First-principles data

[PET-MAD-S 1.6 (machine-learned potential)] AgSrBa3 in Pm-3m, No. 221: bulk modulus = 9 GPa
[HSE06] Ta2SrBa3O9 in P-3m1, No. 164, oxygen-site carbon (6-fold site), 3.7% C-doped: lattice constant a = 5.973 Å, lattice constant c = 7.586 Å, mean distance from the doped site to its 2 nearest neighbours = 2.296 Å, change in volume per atom = 0.873 %
[HSE06] BeBaPH in P3m1, No. 156, beryllium-site boron, site fraction 1/9: calculated widest gap near the Fermi level = 1.775 eV, calculated gap between filled and empty levels = 0.000 eV
[PBEsol] CsF2, (001)-oriented slab, t ≈ 11 Å, outermost F atoms replaced with Br: work function = 5.70 eV
[PBEsol] (11-20)-oriented W6Ti surface in R-3, No. 148, 11.8 Å thick: surface energy = 3.81 J/m2
[PBEsol] (001)-oriented CuSrGe surface in P2_13, No. 198, 6.5 Å thick: density of states within about 0.2 eV of the Fermi level = 0.451 states/eV per atom
[PET-OMAD-S (machine-learned potential)] (100)-oriented AgAuCa6 surface in I4/mmm, No. 139, 10.4 Å thick: surface energy = 0.49 J/m2
[HSE06] (100)-oriented GaPt3Fe surface in C2/c, No. 15, 4.4 Å thick (remark: doubtful: it includes the strain energy of another functional's geometry): surface energy = 1.46 J/m2
[HSE06] NbSr2N3 in C2/c, No. 15: calculated widest gap near the Fermi level = 3.415 eV, calculated gap between filled and empty levels = 3.415 eV
[PBEsol] SnMg2GeN4 in Pmn2_1, No. 31, tin-site lead, site fraction 1/4: substitution energy = 1.87 eV
[PBEsol] (110)-oriented CsCl-type uranium monoantimonide surface, 7.8 Å thick: net moment = 1.49 μB/atom
[LDA] GaMo2C MAX phase, gallium-site cadmium, site fraction 1/8: density of states within about 0.4 eV of the Fermi level = 0.581 states/eV per atom